Simulation summary

compound	symmetry	case	functional	result
tetragonal CoNi	I41/amd	iridium replacing cobalt, 1 out of 16	r2SCAN meta-GGA	energy of substitution 0.02 eV
rhombohedral TbC3O6H3	R3m	nitrogen replacing oxygen (3-fold site), N doping level: 16.7%	HSE06 hybrid DFT	total magnetic moment per cell 7 μ_B; maximum site-projected spin moment 5.934 μ_B